CuFeS2 [P1] was studied in r2SCAN meta-GGA, where its density ρ equals 4.22 g/cm³, its energy relative to competing phases equals 29 meV/atom, its E_coh per atom equals 4.13 eV/atom and its electronic DOS g(EF) equals 0.19 per eV per atom. In the lab, CuFeS2 (tetragonal, I-42d) shows a density of 4.2 g/cm³ (298 K).